Computed values

formula	system	theory	remark	result
amorphous SiO2 with 4.1 OH per nm²	reaction [C2H3O2]* + TiCl4 → Cl* + [C2H3O2]TiCl3 at a full inhibitor layer of acetic acid (bound by AcOH + OH* → C2H3O2* + H2O; 3.4 per nm²), 1.45 nm² cell	optB88-vdW//r2SCAN+rVV10	not checked against measurements; an unconfirmed saddle; one patch of a glass that a learned potential made; the slab has a lower form	apparent barrier (transition state vs. separated reactants) 0.49 eV; energy barrier with respect to the adsorbed state 1.37 eV
bare (0001) face of ruthenium	reaction [C2H3O2]* + TiCl4 → Cl* + [C2H3O2]TiCl3* at a full inhibitor layer of acetic acid (bound by AcOH → C2H3O2* + ½ H2; 7.6 per nm²), 1.57 nm² cell	r2SCAN+rVV10	not checked against measurements	apparent barrier (transition state vs. separated reactants) 1.15 eV
bare (110) face of tungsten	reaction Hf(NEtMe)4 → C12H31HfN4* + H* (by C-H scission; Hf(NEtMe)4 = tetrakis(ethylmethylamido)hafnium) at a full inhibitor layer of butanethiol (bound by BuSH → C4H9* + S* + ½ H2; 2.7 per nm²), less one molecule per cell,, 1.48 nm² cell	rev-vdW-DF2//r2SCAN+rVV10	not checked against measurements	apparent barrier (transition state vs. separated reactants) -0.58 eV; energy barrier with respect to the adsorbed state 0.48 eV; ΔETS, inhibited minus uninhibited surface, each at its best site 2.25 eV
clean TiN(100)	reaction [C6H6N]* + Mo(C6H6)2 → [C6H6N]Mo(C6H6)* + C6H6 at a full inhibitor layer of aniline (bound by aniline → C6H6N* + ½ H2; 4.5 per nm²), 1.78 nm² cell	rev-vdW-DF2//r2SCAN+rVV10	not checked against measurements; a structure isn't fully relaxed; from a constrained structure, not a true saddle	apparent barrier (transition state vs. separated reactants) 5.36 eV; energy barrier with respect to the adsorbed state 5.90 eV
amorphous Al2O3 film surface with an areal OH density of 7.2/nm²	reaction O-H* + MoO2Br2 → O-MoO2Br* + HBr at a full inhibitor layer of bis(dimethylamino)dimethylsilane (bound by SiMe2(NMe2)2 + H* → SiC4H12N* + C2H7N; 1.8 per nm²), 1.11 nm² cell	optB88-vdW//r2SCAN+rVV10	not checked against measurements; an unconfirmed saddle; one patch of a glass that a learned potential made; the slab has a lower form	apparent barrier (transition state vs. separated reactants) -0.40 eV; energy barrier with respect to the adsorbed state 0.86 eV; ΔETS, inhibited minus uninhibited surface, each at its best site 0.55 eV
β-Si3N4(0001) slab carrying 6.0 OH and 6.0 NH surface groups per nm²	reaction O-H* + Hf(NMe2)4 → O-Hf(NMe2)3* + HNMe2 (Hf(NMe2)4 = tetrakis(dimethylamido)hafnium) at a full inhibitor layer of (dimethylamino)trimethylsilane (bound by SiMe3(NMe2) + H* → SiC3H9* + C2H7N; 2.0 per nm²), 1.50 nm² cell	optB88-vdW//r2SCAN+rVV10	not checked against measurements; from a constrained structure, not a true saddle; the slab has a lower form	apparent barrier (transition state vs. separated reactants) 0.49 eV; energy barrier with respect to the adsorbed state 1.20 eV; ΔETS, inhibited minus uninhibited surface, each at its best site 1.62 eV